## W-doped InGaZnO₄ (R3m, 25% of Ga sites substituted, 3.1×10²¹ cm⁻³), Ga and Zn on separate crystal planes, periodically arranged neutral dopants, cell fixed to the undoped r2SCAN one, site point group m, spin-orbit interaction omitted
HSE06 on r²SCAN geometries results
remark: not checked against measurements; another form is close in energy, and other methods may prefer it; dopant states pin the Fermi level, so the carrier count is an estimate
mean energy of the third-lowest majority-spin W d level in the conduction band (above the valence band edge): 5.22 eV
bottom of the third-lowest majority-spin W d level in the conduction band (above the valence band edge): 5.15 eV
top of the third-lowest majority-spin W d level in the conduction band (above the valence band edge): 5.31 eV
filling of the third-lowest majority-spin W d level in the conduction band: 0.0 %
share on W of the third-lowest majority-spin W d level in the conduction band: 57 %